Simulation summary

HSE06+D3(BJ) gives Au2BrI in #101 a calculated energy band gap of 2.27 eV.